Computed values

[HSEsol] Hf2Ti2VSe10 (C2/m), sheet, 2 layers: highest spin magnetic moment among all atomic sites = 1.702 Bohr magnetons